At the HSE06 level, the (110) surface of Fe3Co2Pd in P4/mmm (7.7 Å film) shows a N(E) within ~0.2 eV of E_F of 0.220 states/eV per atom, a spin polarisation in the vicinity of the Fermi level of 2.70 % and a largest local magnetic moment (spin contribution) of 3.453 μB.
At the PBEsol level, IrSrBN(1 0 0) surface in #129 (t_film = 16.9 Å) shows a calculated bandgap energy of 0.00 eV.
According to r²SCAN, Ag6CaSr in #25 has a N(E) within ~0.4 eV of E_F of 0.374 states/eV per atom.
According to HISS, the (10-10) surface of Sc3RhAl3Sn2 in P-62m (12.0 Å film) has a workfunction of 3.75 eV.
According to r²SCAN, a neutral missing Mo atom (site 1 of 2) in MoLa3O6 in #148 (simulation box of 40 atoms) (remark: not the ground state) has a largest local magnetic moment (spin contribution) of 1.703 μB.
At the LDA level, W2MoSiC4 in P3m1 shows a N(E) within ~0.2 eV of E_F of 0.500 states/eV per atom.
According to r²SCAN+rVV10, substitutional Pd in fcc ruthenium (1/27 substitution) has a N(E) within ~0.4 eV of E_F of 0.990 states/eV per atom.
According to HSE06, Hg substituting for Cu (site 1 of 2) in Cu3PS4 in Pmn21 (1 in 12) has a calculated largest energy gap near the Fermi level of 1.222 eV and a calculated electronic gap between occupied and empty levels of 0.000 eV.